## Na2LiSc3S6 (space group P2/m)
HSE results
calculated lowest direct band-gap energy E_dir: 0.974 eV